DFT results

NbTeF$_2$ (space group #123) by GGA-PBEsol -> lowest optical phonon at the zone centre (negative if imaginary) 69.93 cm⁻¹
AgCu$_5$Sn$_2$ intermetallic (space group #6) by MACE-MPA-0 (machine-learned potential) -> lowest optical phonon at the zone centre (negative if imaginary) 45.62 cm⁻¹
NiFe2 (space group I4/mmm) by MEAM (force field) -> lowest optical phonon at the zone centre (negative if imaginary) 166.8 cm⁻¹
MgSiNSb (space group #156) by RPBE -> lowest optical phonon at the zone centre (negative if imaginary) 116.7 cm⁻¹